A Cl atom (in Cl3Nb; bonded to Nb; accepting an H bond from O; Cl-Nb 2.37 Å) of the adsorbed product of the step O-H* + O-NbCl4* → (O)2NbCl3* + HCl (earlier: NbCl5 binds at O-H and loses Cl as HCl) on amorphous SiO2 with 4.1 OH per nm² (coverage 0.69 per nm²) was studied in PBEsol ΔSCF on r2SCAN+rVV10 geometries (remark: its lab check passed, but had no case like this; one small patch, and a learned potential made the glass; the surface is metastable, as it has a lower form; the product may have lower forms), where its core-level Cl 2p3/2 binding energy (from the vacuum level of the adsorbate-free surface, calibrated to one measured line) equals 204.71 eV.
Within r2SCAN on r2SCAN+rVV10 geometries, a surface Si atom (bonded to Cl and 2 Si, and to C of the adsorbate; 2.0 Å below the adsorbate-free surface's top heavy atom) beside reacted C2H4 (inserted into a surface Ge-Si bond) on dimerized (100) surface of Si0.5Ge0.5 with (2×1) periodicity and one chlorine atom adsorbed on each dimer atom (at a coverage of 0.82/nm²) (remark: one random arrangement of the alloy; other products may be lower) is found to have a Bader charge of Si (ground state) of 1.47 e and a Bader charge of Si (with the core hole, counting its charge) of 0.16 e.
the short-circuited TiN(111)/Pca2_1-Hf0.5Zr0.5O2(001)/TiN(111) heterostructure with each electrode terminated by its Ti plane (8 cation planes thick, ordered alloy, rock-salt TiN strained to fit the film, abrupt single-domain model, polarization counted from cubic fluorite, with Ru in place of the metal of the electrode's first plane at its top interface, polarized away from the top interface, at the interface that the polarization points toward) was studied in r2SCAN+rVV10 (remark: not checked against measurements; the film became distorted at an interface; the film reconstructed here), where its areal density of contacts from the film's Zr to the electrode's Ti equals 13.9 per nm², its shortest length of contacts from the film's Zr to the electrode's Ti equals 2.88 Å and its mean length of contacts from the film's Zr to the electrode's Ti equals 3.38 Å.
Within PW6B95-D3(BJ)//ωB97X-D3(BJ), the gas-phase ligand exchange Cu(dmap)2 + AlH(CH3)2 → CuH(dmap) + Al(dmap)(CH3)2 (dmap: 1-dimethylamino-2-propoxide) (remark: not checked against measurements) is found to have a reaction enthalpy at 298 K of -89.4 kJ/mol.